At the HSE06+D3(BJ) level, PtTeS (P3m1) (remark: doubtful: the cell and its end members may not have kept one structure) shows an energy of mixing from PtS2 and PtTe2 in the P-3m1 structure of 43.53 meV/atom.